Computed values

UIBr2 (space group Cmcm); r²SCAN+rVV10 shifted to the HSE06 gap; coefficient of direct absorption for 589 nm light 6.0 per μm
K3Ag2O4 (space group Cmcm); r²SCAN shifted to the HSE06 gap; coefficient of direct absorption for 589 nm light 9.1 per μm
AgTiWO6 (space group C2/c); r²SCAN shifted to the HSE06 gap; coefficient of direct absorption for 589 nm light 57 per μm
MnAuBr6 (space group No. 12); r²SCAN+U+rVV10 shifted to the HSE06 gap; coefficient of direct absorption for 589 nm light 6.6 per μm